Computed values

[r2SCAN meta-GGA] Al12CoMn (space group Amm2, #38), neutral Al vacancy (V_{Al}) (next to 9 Al and 2 Mn), supercell of 28 atoms: average outward displacement of the defect's nearest neighbors = -0.036 angstrom, displacement d_max of the most displaced host atom = 0.134 angstrom
[r2SCAN meta-GGA] Ba2Zr6O13 (space group C2/m), neutral Ba-on-Zr antisite (site 2 of 3), 42-atom cell: average outward displacement of the defect's nearest neighbors = 0.335 angstrom, displacement d_max of the most displaced host atom = 0.755 angstrom
[r2SCAN meta-GGA] W4C3 (space group I4/mmm, #139), neutral W vacancy (V_{W}) (4-fold site), supercell of 35 atoms: average outward displacement of the defect's nearest neighbors = -0.069 angstrom, displacement d_max of the most displaced host atom = 0.187 angstrom
[r2SCAN meta-GGA] WTa5C6 (space group C2/m, #12), neutral C vacancy (V_{C}) (next to 6 Ta), supercell of 36 atoms: average outward displacement of the defect's nearest neighbors = 0.042 angstrom, displacement d_max of the most displaced host atom = 0.074 angstrom
[r2SCAN meta-GGA] AlWNb6 (space group Pm-3, #200), neutral W vacancy (V_{W}), supercell of 32 atoms: average outward displacement of the defect's nearest neighbors = 0.016 angstrom, displacement d_max of the most displaced host atom = 0.025 angstrom
[HSE06 hybrid DFT] WK2O3S (space group C2/m, #12), neutral W vacancy (V_{W}), supercell of 28 atoms: average outward displacement of the defect's nearest neighbors = -0.275 angstrom, displacement d_max of the most displaced host atom = 2.124 angstrom
[r2SCAN meta-GGA] BaIrZnIn (space group R3m), neutral Ba vacancy, 32-atom cell: average outward displacement of the defect's nearest neighbors = 0.014 angstrom, displacement d_max of the most displaced host atom = 0.333 angstrom
[r2SCAN meta-GGA] FeScLa2O6 (space group P-1, #2), neutral La vacancy (V_{La}), supercell of 30 atoms (remark: not the ground state): average outward displacement of the defect's nearest neighbors = 0.402 angstrom, displacement d_max of the most displaced host atom = 0.512 angstrom
[GGA-PBEsol] Fe2CuS3 (space group Pnma, #62), neutral Cu vacancy (V_{Cu}), supercell of 24 atoms: average outward displacement of the defect's nearest neighbors = -0.074 angstrom, displacement d_max of the most displaced host atom = 0.112 angstrom
[r2SCAN meta-GGA] Hf4MgS8 (space group C2/m, #12), neutral S vacancy (V_{S}) (site 1 of 3), supercell of 26 atoms: average outward displacement of the defect's nearest neighbors = -0.006 angstrom, displacement d_max of the most displaced host atom = 0.057 angstrom
[r2SCAN meta-GGA] Tl3RbI4 (space group Cmmm, #65), neutral Rb vacancy (V_{Rb}), supercell of 32 atoms: average outward displacement of the defect's nearest neighbors = 0.035 angstrom, displacement d_max of the most displaced host atom = 0.095 angstrom
[r2SCAN meta-GGA] AgPdSc (space group Cmcm, #63), neutral Ag-on-Pd antisite (Ag_{Pd}), supercell of 36 atoms: average outward displacement of the defect's nearest neighbors = 0.028 angstrom, displacement d_max of the most displaced host atom = 0.084 angstrom
[r2SCAN meta-GGA] ZrLi2Cs2Se4 (space group C222, #21), neutral Cs vacancy (V_{Cs}), supercell of 36 atoms: average outward displacement of the defect's nearest neighbors = -0.024 angstrom, displacement d_max of the most displaced host atom = 0.351 angstrom
[GGA-PBEsol] ordered Si0.5Ge0.5 (space group Amm2, #38), neutral Si vacancy (V_{Si}) (next to 3 Ge and 1 Si), biaxially strained by +1.5% in the (10-10) plane, cell of 32 atoms: average outward displacement of the defect's nearest neighbors = -0.099 angstrom, displacement d_max of the most displaced host atom = 0.318 angstrom
[r2SCAN meta-GGA] Zn6Au3La2 (space group P31m, #157), neutral La-on-Zn antisite (La_{Zn}) (8-fold site), supercell of 33 atoms: average outward displacement of the defect's nearest neighbors = 0.321 angstrom, displacement d_max of the most displaced host atom = 0.873 angstrom
[r2SCAN meta-GGA] Al2Ti6O (space group Fm-3m, #225), neutral Ti vacancy (V_{Ti}), supercell of 36 atoms: average outward displacement of the defect's nearest neighbors = 0.079 angstrom, displacement d_max of the most displaced host atom = 0.079 angstrom
[r2SCAN meta-GGA] InGaAl2P4 (space group I-42m), neutral P vacancy, 40-atom cell: average outward displacement of the defect's nearest neighbors = -0.157 angstrom, displacement d_max of the most displaced host atom = 0.784 angstrom
[r2SCAN meta-GGA] In2Al3PAs4 (space group I-4m2), neutral In-on-Al antisite (next to 4 As), 30-atom cell: average outward displacement of the defect's nearest neighbors = 0.146 angstrom, displacement d_max of the most displaced host atom = 0.146 angstrom
[r2SCAN meta-GGA] Cu6Au5Pt (space group Immm, #71), neutral Cu vacancy (V_{Cu}) (next to 6 Au, 4 Cu and 2 Pt), supercell of 36 atoms: average outward displacement of the defect's nearest neighbors = -0.026 angstrom, displacement d_max of the most displaced host atom = 0.112 angstrom
[r2SCAN meta-GGA] In2Zr8C3N3 (space group P-3m1, #164), neutral Zr vacancy (V_{Zr}) (next to 6 N), supercell of 48 atoms: average outward displacement of the defect's nearest neighbors = 0.117 angstrom, displacement d_max of the most displaced host atom = 0.120 angstrom
[r²SCAN+rVV10] WMo3Se8 (space group Imm2), neutral W-on-Mo antisite (site 2 of 2), 24-atom cell: average outward displacement of the defect's nearest neighbors = -0.001 angstrom, displacement d_max of the most displaced host atom = 0.006 angstrom
[r²SCAN+D3(BJ)] Hf4S3Se4Te (space group Pm, #6), neutral Se-on-S antisite (Se_{S}) (site 3 of 3), supercell of 24 atoms: average outward displacement of the defect's nearest neighbors = 0.030 angstrom, displacement d_max of the most displaced host atom = 0.039 angstrom
[r2SCAN meta-GGA] FrAsTeO6 (space group P312, #149), neutral O vacancy (V_{O}), supercell of 27 atoms: average outward displacement of the defect's nearest neighbors = 0.084 angstrom, displacement d_max of the most displaced host atom = 0.484 angstrom
[r2SCAN meta-GGA] AlB5P5As (space group Pm, #6), neutral B-on-P antisite (B_{P}) (site 5 of 5), supercell of 24 atoms: average outward displacement of the defect's nearest neighbors = -0.041 angstrom, displacement d_max of the most displaced host atom = 0.235 angstrom